Simulation summary

Formula, Space group, Case, Functional, Remark, Result
LaScIn intermetallic, P4/nmm, "Sn incorporated on the In sublattice (Sn_In), on 1 of 8 sublattice sites", r2SCAN+D3(BJ)-ATM, -, substitution energy -0.8 eV
LaPdHg intermetallic, P-62m, "(10-10) face, 6.7 Å thin film", rev-vdW-DF2, doubtful: it includes the strain energy of another functional's geometry, surface energy 1.2 J/m2
Ta4NbMo5, P4/mmm, -, MACE-MPA-0 (machine-learned potential), -, shear modulus (Hill average) 76.84 GPa; Young's modulus (Hill average) 210.4 GPa; elastic constant C11 468.3 GPa; elastic constant C12 167.6 GPa; elastic constant C13 168.3 GPa; elastic constant C33 470.4 GPa
zinc nickel selenide ZnNi2Se4, I41/amd, "neutral Zn on the Ni site (Zn_Ni), supercell size: 28 atoms, reference: pure elements", LDA, doubtful: it includes the strain energy of another functional's geometry, formation energy -0.4 eV
barium titanium tin oxide Ba2TiSnO6, Pmm2, "As incorporated on the O sublattice (As_O) (site 1 of 5), on 1 of 24 sublattice sites", optB86b-vdW+U, -, net spin moment of the cell 1 μB; largest spin moment on one atom 0.350 μB
CuAgSn2Zn2Mn2Se8, C2, -, SevenNet-0 (machine-learned potential), -, volume 26 Å³/atom
Ni4CuAl3 intermetallic, P4/mmm, "(110) face, 6.1 Å thin film", PBEsol, -, surface energy 1.8 J/m2
lanthanum yttrium oxide La4Y2O9, P1, "F incorporated on the O sublattice (F_O) (site 8 of 9), on 1 of 18 sublattice sites", r2SCAN, -, net spin moment of the cell 1 μB; largest spin moment on one atom 0.073 μB